compound & space group & system & method & formation energy of the most stable exchange antisite pair [eV] \\
\hline
ZnWN2 & R3m & elements: metals & r²SCAN & 6.16 \\